Computed values

1. TaRuCu in I4mm, Mn at the Ru position (Mn_Ru), 1 in 9: optPBE-vdW (remark: doubtful: it includes the strain energy of another functional's geometry) substitution energy 0.6 eV
2. Y8Te in P-62m, Lu at the Y position (Lu_Y) (12-fold site), 1 in 24: PET-OMat-S (machine-learned potential) substitution energy 0.1 eV